Computed values

Task: estimate the PBEsol + spin-orbit coupling result for Ir₂CaGe₂ [I4/mmm, no. 139].
Answer: energy of the highest-frequency phonon mode 38 meV

Task: estimate the r²SCAN result for Zr3PtCu2Al3 [P-62m].
Answer: energy of the highest-frequency phonon mode 45 meV

Q: What does r²SCAN give for RhYGe₂ [Immm, no. 71]?
A: The energy of the highest-frequency phonon mode is 34 meV.

Task: estimate the r²SCAN result for Zr₅CSb₃ [P6₃/mcm, no. 193].
Answer: energy of the highest-frequency phonon mode 75 meV

Task: estimate the r²SCAN result for Chevrel-phase Mo₃S₄.
Answer: energy of the highest-frequency phonon mode 50 meV

Task: estimate the r²SCAN result for LaZn5 [P6/mmm].
Answer: energy of the highest-frequency phonon mode 29 meV

Task: estimate the r²SCAN result for Mg₈LaCa₃ [R3m, no. 160].
Answer: energy of the highest-frequency phonon mode 36 meV

Task: estimate the r²SCAN result for PbCaLi [P-6m2, no. 187].
Answer: energy of the highest-frequency phonon mode 44 meV